Within r2SCAN+rVV10, the reaction Al(acac)* + F* + Sn(acac)2(g) → Al(acac)2* + SnF(acac)(g) at a top Al atom (originally bonded to 3 F and 3 O) on fluorinated α-Al$_2$O$_3$ (0001) surface with an F coverage of 10.2 nm⁻² (reconstructed surface, 1.37 nm² cell) (remark: not checked against measurements; crowded by its periodic images; the starting site has a lower form; the surface has many rebuilt forms, and lower ones may exist) is found to have a reaction energy of ligand uptake of -0.79 eV.